{"formula": "Sn3Ta2Te10", "sg": "P-3m1", "xc": "LDA", "remark": "doubtful: it includes the strain energy of another functional's geometry", "energy of formation [eV per atom]": -0.11}
{"formula": "Rh2Al3", "sg": "P-3m1", "xc": "AM05", "energy of formation [eV per atom]": -0.78}
{"formula": "Fe2Mn", "sg": "Cmcm", "xc": "LDA", "energy of formation [eV per atom]": -0.07}
{"formula": "GaInPSb", "sg": "P3m1", "xc": "BEEF-vdW", "energy of formation [eV per atom]": -0.18}
{"formula": "AlAuO2", "sg": "Pna21", "xc": "vdW-DF-C09", "remark": "doubtful: it includes the strain energy of another functional's geometry", "energy of formation [eV per atom]": -1.73}
{"formula": "NbCu7", "sg": "Fm-3m", "xc": "r²SCAN", "energy of formation [eV per atom]": 0.23}
{"formula": "AgAl4CuNi6", "sg": "I4/mmm", "xc": "AM05", "energy of formation [eV per atom]": -0.43}
{"formula": "NiSe2", "sg": "Pbca", "xc": "r²SCAN+rVV10", "energy of formation [eV per atom]": -0.28, "measured": "NiSe2 (Pa-3): formation enthalpy = -115.5 kJ/mol (298.15 K, direct reaction calorimetry)"}